{"formula": "MnP-type PdSi", "sg": "Pnma", "xc": "r2SCAN", "modulus of elasticity in shear [GPa]": 67, "modulus of elasticity [GPa]": 178}
{"formula": "Cd2 Mg1 P2", "sg": "P3̄m1, #164", "xc": "HSE06 with spin-orbit coupling where it matters, averaged at 300 K", "direction-averaged hole mass from HSE06 [m_0]": 0.51}
{"formula": "Ge3P4", "sg": "P-43m", "xc": "HSE06", "theoretical band gap E_g [eV]": 0.78}
{"formula": "Ni2Be2Ga", "sg": "I4/mmm", "xc": "r2SCAN", "modulus of elasticity in shear [GPa]": 59, "modulus of elasticity [GPa]": 159}
{"formula": "Ba2 Ce1 S4", "sg": "Pbam, #55", "case": "(010)-oriented surface", "xc": "r²SCAN+rVV10", "γ_surf [J/m2]": 0.70}
{"formula": "Ge1 Hf3", "sg": "P4₂/n, #86", "case": "(121)-oriented surface", "xc": "r2SCAN", "γ_surf [J/m2]": 2.11}
{"formula": "Cd1 Hg1 Te2", "sg": "P2₁3, #198", "xc": "r2SCAN", "heat of formation [eV atom⁻¹]": -0.31}
{"formula": "hafnium sesquioxide (Hf₂O₃)", "sg": "P4̄m2, #115", "xc": "r2SCAN", "ρ(300 K) for 8 nm × 8 nm wire from r2SCAN [μΩ cm]": 138.7}
{"formula": "As8 Mg3 Zn9", "sg": "I2₁2₁2₁, #24", "xc": "r²SCAN+rVV10", "heat of formation [eV atom⁻¹]": -0.34}
{"formula": "Ge2 Sn1 Te3", "sg": "P3m1, #156", "xc": "r²SCAN+rVV10", "calculated density [g/cc]": 6.23, "energy relative to competing phases [meV/atom]": 28, "energy of cohesion [eV atom⁻¹]": 3.30}
{"formula": "Cr1 Mg2 Nb2 O8", "sg": "P1̄, #2", "xc": "r²SCAN+U", "mean atomic volume [Å^3/atom]": 11.3}
{"formula": "Cs4 Se4 V1", "sg": "P4̄2₁c, #114", "case": "(112)-oriented surface", "xc": "r2SCAN", "remark": "perhaps lowered by a distortion", "γ_surf [J/m2]": 0.18}